{"formula": "Ca2Cs5As3", "sg": "I4/mmm", "xc": "AM05", "remark": "doubtful: the gap is so narrow that the bands may be inverted", "hole mass (harmonic mean over directions) [m_e]": 0.584}